DFT results

the reaction SiH2* → SiH* + H* on Ir(211) | non-spin-polarized r²SCAN+rVV10//rev-vdW-DF2 in VASP (remark: the same calculation in rev-vdW-DF2 missed its lab check; these minima needn't be the lowest) | forward E_b with the local minimum just ahead of the TS on the path as initial state 0.048 eV | reverse activation barrier from the local minimum immediately after the transition state 1.521 eV
elementary step AlHCl2* → AlHCl* + Cl* on the Al3Ta(110) surface | non-spin-polarized r²SCAN+rVV10//rev-vdW-DF2 (remark: the same calculation in rev-vdW-DF2 missed its lab check; these minima needn't be the lowest) | forward E_b with the local minimum just ahead of the TS on the path as initial state 0.605 eV | reverse activation barrier from the local minimum immediately after the transition state 0.011 eV
reaction Al(CH3CH(CH3)O)(N(CH3)2)* → Al(CH3CH(CH3)O)* + N(CH3)2* on Al3Ti(110) | non-spin-polarized r²SCAN+rVV10//rev-vdW-DF2 (remark: the same calculation in rev-vdW-DF2 missed its lab check; these minima needn't be the lowest) | forward E_b with the local minimum just ahead of the TS on the path as initial state 1.115 eV | reverse activation barrier from the local minimum immediately after the transition state 0.604 eV
the reaction Al(C2H5)2* + CuCl* → Al(C2H5)2Cl* + Cu* on θ-CuAl2(001) | non-spin-polarized r²SCAN+rVV10//rev-vdW-DF2 (remark: the same calculation in rev-vdW-DF2 missed its lab check; these minima needn't be the lowest) | forward E_b with the local minimum just ahead of the TS on the path as initial state 0.655 eV | reverse activation barrier from the local minimum immediately after the transition state 0.534 eV
BHN(CH3)2(ads) → N(CH3)2(ads) + BH(ads) on W(110) | non-spin-polarized r²SCAN+rVV10//rev-vdW-DF2 in VASP (remark: the same calculation in rev-vdW-DF2 missed its lab check; these minima needn't be the lowest) | forward E_b with the local minimum just ahead of the TS on the path as initial state 1.059 eV | reverse activation barrier from the local minimum immediately after the transition state 1.029 eV
reaction MoO(NH)Cl2* → MoOCl2* + NH* on β-Mo2N(001) | non-spin-polarized r²SCAN+rVV10//rev-vdW-DF2 (remark: the same calculation in rev-vdW-DF2 missed its lab check; these minima needn't be the lowest) | forward E_b with the local minimum just ahead of the TS on the path as initial state 1.477 eV | reverse activation barrier from the local minimum immediately after the transition state 0.945 eV
elementary step CH3C* → CH2C* + H* on the ZrSi2(021) surface | non-spin-polarized r²SCAN+rVV10//rev-vdW-DF2 in VASP (remark: the same calculation in rev-vdW-DF2 missed its lab check; these minima needn't be the lowest) | forward E_b with the local minimum just ahead of the TS on the path as initial state 0.234 eV | reverse activation barrier from the local minimum immediately after the transition state 0.327 eV
dissociation of adsorbed CHC into adsorbed C2 and H on Cu(111) | non-spin-polarized r²SCAN+rVV10//rev-vdW-DF2 (remark: the same calculation in rev-vdW-DF2 missed its lab check; these minima needn't be the lowest) | forward E_b with the local minimum just ahead of the TS on the path as initial state 1.392 eV | reverse activation barrier from the local minimum immediately after the transition state 0.846 eV
the reaction SiHCH3* → SiCH3* + H* on Mo(110) | non-spin-polarized r²SCAN+rVV10//rev-vdW-DF2 in VASP (remark: the same calculation in rev-vdW-DF2 missed its lab check; these minima needn't be the lowest) | forward E_b with the local minimum just ahead of the TS on the path as initial state 0.144 eV | reverse activation barrier from the local minimum immediately after the transition state 0.480 eV
the reaction CH3C(CH)CHC(CH2)CH2* + O* → CH3C(C)CHC(CH2)CH2* + OH* on Ru(10-15) | non-spin-polarized r²SCAN+rVV10//rev-vdW-DF2 in VASP (remark: the same calculation in rev-vdW-DF2 missed its lab check; these minima needn't be the lowest) | forward E_b with the local minimum just ahead of the TS on the path as initial state 0.561 eV | reverse activation barrier from the local minimum immediately after the transition state 0.956 eV
elementary step CH2CHCH* → CHCHCH* + H* on the IrAl(110) surface | non-spin-polarized r²SCAN+rVV10//rev-vdW-DF2 in VASP (remark: the same calculation in rev-vdW-DF2 missed its lab check; these minima needn't be the lowest) | forward E_b with the local minimum just ahead of the TS on the path as initial state 0.293 eV | reverse activation barrier from the local minimum immediately after the transition state 0.363 eV
ligand-dissociation step Rh(cyclo[C(CHCH3)CHCHCHCH])* ⟶ Rh* + cyclo[C(CHCH3)CHCHCHCH]* at the Rh(211) surface | non-spin-polarized r²SCAN+rVV10//rev-vdW-DF2 (remark: the same calculation in rev-vdW-DF2 missed its lab check; these minima needn't be the lowest) | forward E_b with the local minimum just ahead of the TS on the path as initial state 0.142 eV | reverse activation barrier from the local minimum immediately after the transition state 0.144 eV
reaction cyclo[CCCHCHCH]* → CHCHCHCC* on δ-Ni2Si(100) | non-spin-polarized r²SCAN+rVV10//rev-vdW-DF2 in VASP (remark: the same calculation in rev-vdW-DF2 missed its lab check; these minima needn't be the lowest) | forward E_b with the local minimum just ahead of the TS on the path as initial state 1.321 eV | reverse activation barrier from the local minimum immediately after the transition state 0.212 eV
the reaction MoBr2* → MoBr* + Br* on Mo3Si(110) | non-spin-polarized r²SCAN+rVV10//rev-vdW-DF2 in VASP (remark: the same calculation in rev-vdW-DF2 missed its lab check; these minima needn't be the lowest) | forward E_b with the local minimum just ahead of the TS on the path as initial state 0.450 eV | reverse activation barrier from the local minimum immediately after the transition state 0.108 eV
elementary step SiHCl3* → SiHCl2* + Cl* on the CoSi2(111) surface | non-spin-polarized r²SCAN+rVV10//rev-vdW-DF2 (remark: the same calculation in rev-vdW-DF2 missed its lab check; these minima needn't be the lowest) | forward E_b with the local minimum just ahead of the TS on the path as initial state 0.968 eV | reverse activation barrier from the local minimum immediately after the transition state 1.475 eV
reaction PF* → F* + P* on CoSi(100) | non-spin-polarized r²SCAN+rVV10//rev-vdW-DF2 (remark: the same calculation in rev-vdW-DF2 missed its lab check; these minima needn't be the lowest) | forward E_b with the local minimum just ahead of the TS on the path as initial state 0.142 eV | reverse activation barrier from the local minimum immediately after the transition state 1.466 eV